Simulation summary

Compound	System	Method	Remark	Initial-state Si 2p core-level shift (CLS) in binding energy vs. pristine bulk, mean over 3 atoms 2.5 Å from the defect centre [eV]	Initial-state Si 2p core-level shift (CLS) in binding energy vs. pristine bulk, mean over 3 atoms 3.8 Å from the defect centre [eV]
4H-SiC	Be_Si-O_C associate, 4H phase, q = 0, C and Si lattice sites with 4 C–Si distances of 1.88–1.90 Å and 4 Si–C distances of 1.88–1.89 Å, respectively	DFT-r2SCAN	such values missed their lab check; the frozen core may make Si's shifts 10 to 20% too large	1.02	-0.24